DFT results

crystal & space group & method & remark & result \\
\hline
La2NiC(010) slab & Cmcm, orthorhombic & PET-MAD, on structures that it relaxed and DFT didn't & on the LaC side of (010), C next to La, H to C & energy of CH4's fragments side by side by a learned potential, which relaxed the structures -0.31 eV \\
Si2Sb2H7 & P-1 & r2SCAN & - & density 2.43 g/cm³; energy above competing phases 67 meV/atom; cohesive energy 2.73 eV/atom \\